First-principles data

collinsite (Ca2MgH4P2O10) was studied in r2SCAN, where its hole effective mass m_h* harmonically averaged over directions equals 2.977 m0.
Within WC, cubic ZnMgFeH6 (F-43m) (remark: doubtful) is found to have a hole effective mass m_h* harmonically averaged over directions of 7.946 m0.
Within PBE, tetragonal scandium niobate (P-4m2) (6 GPa) is found to have a hole effective mass m_h* harmonically averaged over directions of 1.283 m0.
Within r2SCAN, hexagonal Mg5ZnO6 (P-6m2) is found to have a hole effective mass m_h* harmonically averaged over directions of 2.885 m0.
rhombohedral In3ScO6 (R3) (fixed In3GaO6 cell) was studied in PBE (remark: doubtful), where its hole effective mass m_h* harmonically averaged over directions equals 2.013 m0.
Within PBEsol, TaNbO5 (Pmm2) (+1% biaxial strain in the (001) plane) is found to have a hole effective mass m_h* harmonically averaged over directions of 1.901 m0.
Within LDA, 15R-zinc(II) sulfide (R3m) is found to have a hole effective mass m_h* harmonically averaged over directions of 0.350 m0. As measured, ZnS (phase not stated) has a hole mass of 0.57 m_e (weighted average).
Within PBEsol, tetragonal RbNaO (P4/nmm) is found to have a hole effective mass m_h* harmonically averaged over directions of 2.837 m0.